Relaxed structures from a DFT study of the etch step *Ta + *Br → TaBr(g) (the Ta is an adatom, and takes Br from the terrace) on Ta(110) with 0.8 Br per nm² on its terrace

They can include metastable forms and reference structures, such as a clean host or a free molecule. Learned potentials proposed many of the starting structures, and made any amorphous part.

A slab (1 Br and 65 Ta atoms), relaxed in r2SCAN+rVV10 with the first 32 atoms held:
66
Lattice="11.4097 0 0 -3.8032 10.7572 0 0 0 22.5" pbc="T T F"
Ta 0.951 1.345 6
Ta 3.803 1.345 6
Ta 6.656 1.345 6
Ta 9.508 1.345 6
Ta 0 4.034 6
Ta 2.852 4.034 6
Ta 5.705 4.034 6
Ta 8.557 4.034 6
Ta -0.951 6.723 6
Ta 1.902 6.723 6
Ta 4.754 6.723 6
Ta 7.606 6.723 6
Ta -1.902 9.412 6
Ta 0.951 9.412 6
Ta 3.803 9.412 6
Ta 6.656 9.412 6
Ta 0 0 8.329
Ta 2.852 0 8.329
Ta 5.705 0 8.329
Ta 8.557 0 8.329
Ta -0.951 2.689 8.329
Ta 1.902 2.689 8.329
Ta 4.754 2.689 8.329
Ta 7.606 2.689 8.329
Ta -1.902 5.379 8.329
Ta 0.951 5.379 8.329
Ta 3.803 5.379 8.329
Ta 6.656 5.379 8.329
Ta -2.852 8.068 8.329
Ta 0 8.068 8.329
Ta 2.852 8.068 8.329
Ta 5.705 8.068 8.329
Ta 0.95 1.345 10.64
Ta 9.506 1.346 10.632
Ta 6.666 1.356 10.62
Ta -0.002 4.035 10.632
Ta 2.838 4.015 10.631
Ta 5.717 4.03 10.649
Ta -0.958 6.709 10.62
Ta 4.759 6.719 10.584
Ta 7.614 6.712 10.649
Ta 6.669 9.433 10.63
Ta 3.81 1.341 10.66
Ta 8.565 4.028 10.661
Ta 1.9 6.736 10.675
Ta -1.895 9.408 10.66
Ta 0.947 9.415 10.705
Ta 3.791 9.41 10.676
Ta 3.762 5.296 12.82
Ta 5.77 8.136 12.818
Ta 0.021 0.041 12.921
Ta 2.821 0.023 12.904
Ta 8.546 0.026 12.895
Ta 5.747 0.118 12.938
Ta 7.636 2.64 12.904
Ta -0.941 2.682 12.879
Ta 1.87 2.656 12.92
Ta 4.799 2.674 12.907
Ta -1.846 5.367 12.904
Ta 0.924 5.38 12.894
Ta -2.822 8.03 12.907
Ta -0.097 7.989 12.938
Ta 6.657 5.377 12.956
Ta 2.915 8.023 13.036
Ta 4.802 6.695 14.694
Br 1.146 9.274 14.914

A slab (1 Br and 65 Ta atoms, net moment 0.7 μB), relaxed in r2SCAN+rVV10 with the first 32 atoms held:
66
Lattice="11.4097 0 0 -3.8032 10.7572 0 0 0 22.5" pbc="T T F"
Ta 0.951 1.345 6
Ta 3.803 1.345 6
Ta 6.656 1.345 6
Ta 9.508 1.345 6
Ta 0 4.034 6
Ta 2.852 4.034 6
Ta 5.705 4.034 6
Ta 8.557 4.034 6
Ta -0.951 6.723 6
Ta 1.902 6.723 6
Ta 4.754 6.723 6
Ta 7.606 6.723 6
Ta -1.902 9.412 6
Ta 0.951 9.412 6
Ta 3.803 9.412 6
Ta 6.656 9.412 6
Ta 0 0 8.329
Ta 2.852 0 8.329
Ta 5.705 0 8.329
Ta 8.557 0 8.329
Ta -0.951 2.689 8.329
Ta 1.902 2.689 8.329
Ta 4.754 2.689 8.329
Ta 7.606 2.689 8.329
Ta -1.902 5.379 8.329
Ta 0.951 5.379 8.329
Ta 3.803 5.379 8.329
Ta 6.656 5.379 8.329
Ta -2.852 8.068 8.329
Ta 0 8.068 8.329
Ta 2.852 8.068 8.329
Ta 5.705 8.068 8.329
Ta 0.949 1.346 10.636
Ta 9.507 1.347 10.631
Ta 6.667 1.356 10.622
Ta -0.003 4.034 10.632
Ta 2.835 4.011 10.626
Ta 5.714 4.031 10.649
Ta -0.958 6.709 10.622
Ta 4.76 6.719 10.593
Ta 7.612 6.715 10.649
Ta 6.672 9.436 10.626
Ta 3.809 1.339 10.659
Ta 8.564 4.029 10.662
Ta 1.903 6.733 10.677
Ta -1.894 9.409 10.659
Ta 0.949 9.414 10.707
Ta 3.795 9.409 10.678
Ta 3.765 5.306 12.821
Ta 5.761 8.129 12.821
Ta 0.02 0.04 12.912
Ta 2.821 0.022 12.905
Ta 8.549 0.024 12.894
Ta 5.748 0.119 12.937
Ta 7.636 2.642 12.905
Ta -0.941 2.682 12.881
Ta 1.871 2.656 12.912
Ta 4.794 2.677 12.905
Ta -1.846 5.366 12.906
Ta 0.927 5.379 12.894
Ta -2.827 8.033 12.904
Ta -0.098 7.986 12.938
Ta 6.656 5.378 12.961
Ta 2.914 8.024 13.044
Ta 4.809 6.686 14.728
Br 1.127 9.288 14.915

A slab (1 Br and 65 Ta atoms), relaxed in r2SCAN+rVV10 with the first 32 atoms held:
66
Lattice="11.4097 0 0 -3.8032 10.7572 0 0 0 22.5" pbc="T T F"
Ta 0.951 1.345 6
Ta 3.803 1.345 6
Ta 6.656 1.345 6
Ta 9.508 1.345 6
Ta 0 4.034 6
Ta 2.852 4.034 6
Ta 5.705 4.034 6
Ta 8.557 4.034 6
Ta -0.951 6.723 6
Ta 1.902 6.723 6
Ta 4.754 6.723 6
Ta 7.606 6.723 6
Ta -1.902 9.412 6
Ta 0.951 9.412 6
Ta 3.803 9.412 6
Ta 6.656 9.412 6
Ta 0 0 8.329
Ta 2.852 0 8.329
Ta 5.705 0 8.329
Ta 8.557 0 8.329
Ta -0.951 2.689 8.329
Ta 1.902 2.689 8.329
Ta 4.754 2.689 8.329
Ta 7.606 2.689 8.329
Ta -1.902 5.379 8.329
Ta 0.951 5.379 8.329
Ta 3.803 5.379 8.329
Ta 6.656 5.379 8.329
Ta -2.852 8.068 8.329
Ta 0 8.068 8.329
Ta 2.852 8.068 8.329
Ta 5.705 8.068 8.329
Ta 0.952 1.344 10.639
Ta 3.806 1.344 10.631
Ta 6.645 1.334 10.622
Ta 2.839 4.014 10.63
Ta -0.944 6.737 10.622
Ta 1.893 6.733 10.649
Ta 4.747 6.728 10.584
Ta -1.9 9.41 10.632
Ta 3.79 9.417 10.65
Ta 6.67 9.432 10.63
Ta 9.502 1.35 10.66
Ta -0.007 4.038 10.66
Ta 5.717 4.038 10.674
Ta 8.56 4.032 10.706
Ta 7.607 6.711 10.674
Ta 0.943 9.418 10.662
Ta 3.737 5.313 12.819
Ta 5.745 8.153 12.819
Ta 0.034 0.033 12.919
Ta 2.843 0.006 12.877
Ta 5.674 0.049 12.905
Ta 8.516 0.02 12.907
Ta 1.881 2.646 12.919
Ta 7.565 2.573 12.939
Ta -0.917 2.665 12.904
Ta 4.765 2.667 12.892
Ta 0.919 5.411 12.907
Ta -1.806 5.457 12.939
Ta -2.826 8.065 12.892
Ta -0.056 8.08 12.906
Ta 6.59 5.425 13.036
Ta 2.849 8.07 12.955
Ta 4.709 6.758 14.694
Br 8.346 4.184 14.916

A slab (1 Br and 65 Ta atoms), relaxed in r2SCAN+rVV10 with the first 32 atoms held:
66
Lattice="11.4097 0 0 -3.8032 10.7572 0 0 0 22.5" pbc="T T F"
Ta 0.951 1.345 6
Ta 3.803 1.345 6
Ta 6.656 1.345 6
Ta 9.508 1.345 6
Ta 0 4.034 6
Ta 2.852 4.034 6
Ta 5.705 4.034 6
Ta 8.557 4.034 6
Ta -0.951 6.723 6
Ta 1.902 6.723 6
Ta 4.754 6.723 6
Ta 7.606 6.723 6
Ta -1.902 9.412 6
Ta 0.951 9.412 6
Ta 3.803 9.412 6
Ta 6.656 9.412 6
Ta 0 0 8.329
Ta 2.852 0 8.329
Ta 5.705 0 8.329
Ta 8.557 0 8.329
Ta -0.951 2.689 8.329
Ta 1.902 2.689 8.329
Ta 4.754 2.689 8.329
Ta 7.606 2.689 8.329
Ta -1.902 5.379 8.329
Ta 0.951 5.379 8.329
Ta 3.803 5.379 8.329
Ta 6.656 5.379 8.329
Ta -2.852 8.068 8.329
Ta 0 8.068 8.329
Ta 2.852 8.068 8.329
Ta 5.705 8.068 8.329
Ta 3.793 1.334 10.626
Ta 0.957 1.351 10.643
Ta 9.529 1.357 10.627
Ta 0.001 4.034 10.647
Ta 2.847 4.042 10.644
Ta 5.704 4.033 10.58
Ta 8.564 4.026 10.644
Ta -0.957 6.716 10.642
Ta 1.879 6.712 10.627
Ta 7.617 6.735 10.626
Ta 6.671 1.331 10.67
Ta 4.738 6.735 10.676
Ta -1.903 9.412 10.651
Ta 0.956 9.418 10.659
Ta 3.804 9.412 10.7
Ta 6.652 9.409 10.659
Ta 4.7 2.599 12.822
Ta 6.716 5.473 12.813
Ta 2.855 0.008 12.914
Ta 8.661 0.07 12.936
Ta -0.908 2.659 12.909
Ta 1.863 2.738 12.907
Ta 7.595 2.72 12.95
Ta -1.856 5.323 12.905
Ta 0.911 5.409 12.909
Ta 2.744 7.998 12.937
Ta -0.03 8.085 12.878
Ta 8.556 8.059 12.918
Ta -3.771 10.74 12.881
Ta 1.921 10.719 12.95
Ta 3.816 5.34 12.953
Ta 5.691 8.11 12.957
Ta 5.72 4.048 14.679
Br 3.832 9.39 14.933

A slab (1 Br and 65 Ta atoms, net moment 1 μB), relaxed in r2SCAN+rVV10 with the first 32 atoms held:
66
Lattice="11.4097 0 0 -3.8032 10.7572 0 0 0 22.5" pbc="T T F"
Ta 0.951 1.345 6
Ta 3.803 1.345 6
Ta 6.656 1.345 6
Ta 9.508 1.345 6
Ta 0 4.034 6
Ta 2.852 4.034 6
Ta 5.705 4.034 6
Ta 8.557 4.034 6
Ta -0.951 6.723 6
Ta 1.902 6.723 6
Ta 4.754 6.723 6
Ta 7.606 6.723 6
Ta -1.902 9.412 6
Ta 0.951 9.412 6
Ta 3.803 9.412 6
Ta 6.656 9.412 6
Ta 0 0 8.329
Ta 2.852 0 8.329
Ta 5.705 0 8.329
Ta 8.557 0 8.329
Ta -0.951 2.689 8.329
Ta 1.902 2.689 8.329
Ta 4.754 2.689 8.329
Ta 7.606 2.689 8.329
Ta -1.902 5.379 8.329
Ta 0.951 5.379 8.329
Ta 3.803 5.379 8.329
Ta 6.656 5.379 8.329
Ta -2.852 8.068 8.329
Ta 0 8.068 8.329
Ta 2.852 8.068 8.329
Ta 5.705 8.068 8.329
Ta 3.789 1.329 10.619
Ta 0.956 1.351 10.641
Ta 9.528 1.357 10.628
Ta 0 4.034 10.649
Ta 2.849 4.039 10.646
Ta 5.705 4.034 10.59
Ta 8.561 4.029 10.646
Ta -0.955 6.718 10.642
Ta 1.881 6.71 10.629
Ta 7.621 6.739 10.619
Ta -1.902 9.413 10.649
Ta 6.667 1.334 10.675
Ta 4.742 6.735 10.675
Ta 0.954 9.416 10.657
Ta 3.803 9.413 10.701
Ta 6.651 9.409 10.658
Ta 4.702 2.602 12.816
Ta 6.708 5.466 12.817
Ta 2.856 0.012 12.909
Ta 8.665 0.073 12.936
Ta -0.909 2.658 12.91
Ta 1.863 2.739 12.903
Ta -1.863 5.33 12.902
Ta 0.91 5.408 12.91
Ta 2.747 7.994 12.937
Ta -0.031 8.086 12.879
Ta 8.554 8.056 12.908
Ta -3.772 10.74 12.88
Ta 7.592 2.725 12.962
Ta 3.817 5.344 12.964
Ta 5.689 8.104 12.951
Ta 1.916 10.72 12.952
Ta 5.704 4.033 14.714
Br 3.784 9.429 14.93

A slab (1 Br and 65 Ta atoms, net moment 0.7 μB), relaxed in r2SCAN+rVV10 with the first 32 atoms held:
66
Lattice="11.4097 0 0 -3.8032 10.7572 0 0 0 22.5" pbc="T T F"
Ta 0.951 1.345 6
Ta 3.803 1.345 6
Ta 6.656 1.345 6
Ta 9.508 1.345 6
Ta 0 4.034 6
Ta 2.852 4.034 6
Ta 5.705 4.034 6
Ta 8.557 4.034 6
Ta -0.951 6.723 6
Ta 1.902 6.723 6
Ta 4.754 6.723 6
Ta 7.606 6.723 6
Ta -1.902 9.412 6
Ta 0.951 9.412 6
Ta 3.803 9.412 6
Ta 6.656 9.412 6
Ta 0 0 8.329
Ta 2.852 0 8.329
Ta 5.705 0 8.329
Ta 8.557 0 8.329
Ta -0.951 2.689 8.329
Ta 1.902 2.689 8.329
Ta 4.754 2.689 8.329
Ta 7.606 2.689 8.329
Ta -1.902 5.379 8.329
Ta 0.951 5.379 8.329
Ta 3.803 5.379 8.329
Ta 6.656 5.379 8.329
Ta -2.852 8.068 8.329
Ta 0 8.068 8.329
Ta 2.852 8.068 8.329
Ta 5.705 8.068 8.329
Ta 0.953 1.343 10.636
Ta 3.805 1.342 10.631
Ta 6.645 1.333 10.622
Ta 2.836 4.01 10.626
Ta -0.943 6.737 10.622
Ta 4.749 6.727 10.592
Ta -1.899 9.412 10.631
Ta 6.673 9.435 10.626
Ta 9.504 1.35 10.66
Ta -0.006 4.036 10.66
Ta 5.714 4.038 10.677
Ta 8.56 4.033 10.706
Ta 1.896 6.73 10.65
Ta 7.606 6.713 10.676
Ta 0.944 9.417 10.663
Ta 3.794 9.415 10.651
Ta 3.748 5.317 12.821
Ta 5.743 8.141 12.82
Ta 0.032 0.031 12.912
Ta 2.843 0.006 12.88
Ta 5.675 0.046 12.906
Ta 8.518 0.013 12.904
Ta 1.884 2.648 12.911
Ta 7.563 2.57 12.937
Ta -0.918 2.666 12.906
Ta 4.764 2.666 12.894
Ta 0.928 5.411 12.905
Ta -1.802 5.46 12.938
Ta -2.828 8.067 12.893
Ta -0.055 8.08 12.906
Ta 6.595 5.421 13.044
Ta 2.852 8.067 12.961
Ta 4.702 6.761 14.727
Br 8.389 4.153 14.913

A molecule (1 Br and 1 Ta atoms, net moment 4 μB), relaxed in r2SCAN+rVV10:
2
pbc="F F F"
Ta -0.325 1.164 -0.098
Br 0.325 -1.164 0.098

A slab (1 Br and 65 Ta atoms, net moment 0.7 μB), relaxed in r2SCAN+rVV10 with the first 32 atoms held:
66
Lattice="11.4097 0 0 -3.8032 10.7572 0 0 0 22.5" pbc="T T F"
Ta 0.951 1.345 6
Ta 3.803 1.345 6
Ta 6.656 1.345 6
Ta 9.508 1.345 6
Ta 0 4.034 6
Ta 2.852 4.034 6
Ta 5.705 4.034 6
Ta 8.557 4.034 6
Ta -0.951 6.723 6
Ta 1.902 6.723 6
Ta 4.754 6.723 6
Ta 7.606 6.723 6
Ta -1.902 9.412 6
Ta 0.951 9.412 6
Ta 3.803 9.412 6
Ta 6.656 9.412 6
Ta 0 0 8.329
Ta 2.852 0 8.329
Ta 5.705 0 8.329
Ta 8.557 0 8.329
Ta -0.951 2.689 8.329
Ta 1.902 2.689 8.329
Ta 4.754 2.689 8.329
Ta 7.606 2.689 8.329
Ta -1.902 5.379 8.329
Ta 0.951 5.379 8.329
Ta 3.803 5.379 8.329
Ta 6.656 5.379 8.329
Ta -2.852 8.068 8.329
Ta 0 8.068 8.329
Ta 2.852 8.068 8.329
Ta 5.705 8.068 8.329
Ta 0.947 1.33 10.624
Ta 6.665 1.331 10.648
Ta 5.696 4.029 10.606
Ta 4.747 6.741 10.637
Ta 7.62 6.743 10.608
Ta -1.9 9.406 10.63
Ta 3.803 9.416 10.641
Ta 6.653 9.414 10.649
Ta 3.803 1.338 10.655
Ta 9.515 1.34 10.655
Ta 0.005 4.03 10.659
Ta 2.847 4.048 10.7
Ta 8.571 4.031 10.656
Ta -0.951 6.716 10.651
Ta 1.897 6.725 10.663
Ta 0.953 9.412 10.652
Ta 6.719 5.469 12.798
Ta 0.021 0.001 12.893
Ta 1.819 2.63 12.927
Ta 4.745 2.615 12.899
Ta -0.917 2.663 12.906
Ta 7.601 2.678 12.942
Ta -1.867 5.356 12.934
Ta 0.896 5.409 12.907
Ta -2.834 8.079 12.897
Ta -0.018 8.056 12.9
Ta 2.819 8.11 12.901
Ta 5.651 8.091 12.909
Ta -0.951 10.706 12.89
Ta 4.798 10.707 12.902
Ta 1.946 10.754 12.912
Ta 3.867 5.471 12.982
Ta 5.991 4.01 14.759
Br 3.138 3.787 15.012

A slab (1 Br and 65 Ta atoms, net moment 0.7 μB), relaxed in r2SCAN+rVV10 with the first 32 atoms held:
66
Lattice="11.4097 0 0 -3.8032 10.7572 0 0 0 22.5" pbc="T T F"
Ta 0.951 1.345 6
Ta 3.803 1.345 6
Ta 6.656 1.345 6
Ta 9.508 1.345 6
Ta 0 4.034 6
Ta 2.852 4.034 6
Ta 5.705 4.034 6
Ta 8.557 4.034 6
Ta -0.951 6.723 6
Ta 1.902 6.723 6
Ta 4.754 6.723 6
Ta 7.606 6.723 6
Ta -1.902 9.412 6
Ta 0.951 9.412 6
Ta 3.803 9.412 6
Ta 6.656 9.412 6
Ta 0 0 8.329
Ta 2.852 0 8.329
Ta 5.705 0 8.329
Ta 8.557 0 8.329
Ta -0.951 2.689 8.329
Ta 1.902 2.689 8.329
Ta 4.754 2.689 8.329
Ta 7.606 2.689 8.329
Ta -1.902 5.379 8.329
Ta 0.951 5.379 8.329
Ta 3.803 5.379 8.329
Ta 6.656 5.379 8.329
Ta -2.852 8.068 8.329
Ta 0 8.068 8.329
Ta 2.852 8.068 8.329
Ta 5.705 8.068 8.329
Ta 6.656 1.342 10.642
Ta 0.949 1.351 10.628
Ta 0 4.041 10.649
Ta 2.837 4.013 10.608
Ta 5.71 4.015 10.639
Ta 4.763 6.729 10.605
Ta -1.897 9.427 10.624
Ta 3.795 9.427 10.646
Ta 3.806 1.345 10.65
Ta 9.505 1.346 10.65
Ta 8.562 4.034 10.663
Ta -0.957 6.727 10.66
Ta 1.888 6.727 10.654
Ta 7.612 6.711 10.701
Ta 0.943 9.419 10.655
Ta 6.655 9.42 10.656
Ta 3.739 5.29 12.796
Ta 2.831 0 12.892
Ta 8.511 0.004 12.912
Ta 0 0.054 12.889
Ta 5.659 0.054 12.902
Ta 7.641 2.65 12.901
Ta -0.935 2.7 12.896
Ta 1.878 2.679 12.897
Ta 4.807 2.667 12.913
Ta -1.846 5.348 12.908
Ta 0.92 5.403 12.932
Ta -2.771 8.127 12.926
Ta -0.035 8.094 12.907
Ta 2.857 8.082 12.94
Ta 5.713 8.142 12.901
Ta 6.591 5.287 12.982
Ta 4.462 6.749 14.759
Br 7.306 6.982 15.012

A slab (1 Br and 65 Ta atoms), relaxed in r2SCAN+rVV10 with the first 32 atoms held:
66
Lattice="11.4097 0 0 -3.8032 10.7572 0 0 0 22.5" pbc="T T F"
Ta 0.951 1.345 6
Ta 3.803 1.345 6
Ta 6.656 1.345 6
Ta 9.508 1.345 6
Ta 0 4.034 6
Ta 2.852 4.034 6
Ta 5.705 4.034 6
Ta 8.557 4.034 6
Ta -0.951 6.723 6
Ta 1.902 6.723 6
Ta 4.754 6.723 6
Ta 7.606 6.723 6
Ta -1.902 9.412 6
Ta 0.951 9.412 6
Ta 3.803 9.412 6
Ta 6.656 9.412 6
Ta 0 0 8.329
Ta 2.852 0 8.329
Ta 5.705 0 8.329
Ta 8.557 0 8.329
Ta -0.951 2.689 8.329
Ta 1.902 2.689 8.329
Ta 4.754 2.689 8.329
Ta 7.606 2.689 8.329
Ta -1.902 5.379 8.329
Ta 0.951 5.379 8.329
Ta 3.803 5.379 8.329
Ta 6.656 5.379 8.329
Ta -2.852 8.068 8.329
Ta 0 8.068 8.329
Ta 2.852 8.068 8.329
Ta 5.705 8.068 8.329
Ta 0.952 1.346 10.645
Ta 3.789 1.335 10.632
Ta -0.002 4.031 10.646
Ta 5.694 4.042 10.597
Ta 7.61 6.74 10.633
Ta -1.899 9.411 10.639
Ta 3.806 9.415 10.646
Ta 6.655 9.412 10.645
Ta 6.659 1.341 10.65
Ta 9.514 1.341 10.659
Ta 2.846 4.048 10.662
Ta 8.562 4.033 10.65
Ta -0.946 6.719 10.655
Ta 1.897 6.727 10.671
Ta 4.739 6.725 10.662
Ta 0.956 9.409 10.655
Ta 4.73 2.625 12.835
Ta 6.708 5.421 12.838
Ta -0.903 2.663 12.904
Ta 1.87 2.721 12.876
Ta 7.594 2.699 12.93
Ta -1.88 5.345 12.92
Ta 0.879 5.398 12.899
Ta -2.836 8.078 12.901
Ta -0.032 8.089 12.901
Ta 2.809 8.13 12.901
Ta 5.664 8.086 12.876
Ta -3.791 10.749 12.889
Ta -0.954 10.74 12.902
Ta 4.795 10.722 12.905
Ta 1.942 10.75 12.922
Ta 3.789 5.389 13.116
Ta 5.731 4.01 14.812
Br 3.808 5.369 15.835
